Computed values

Q: What does HISS give for Ta on Hf's site in HfO2 (Pca21) (net spin 1 μB at charge -2 and 0 μB at charge -3, in a metastable form at charge -3) (remark: one charge is never the lowest (negative U); a lower electronic state was found; such values missed their lab check)?
A: The relaxation energy (charge -2, from the geometry of charge -3) is 1.37 eV, the Huang Rhys factor (charge -2, from the geometry of charge -3) is 51, the effective phonon energy (charge -2, along the -2/-3 configuration coordinate) is 23 meV, the relaxation energy (charge -3, from the geometry of charge -2) is 1.23 eV, the Huang Rhys factor (charge -3, from the geometry of charge -2) is 58 and the effective phonon energy (charge -3, along the -2/-3 configuration coordinate) is 17 meV.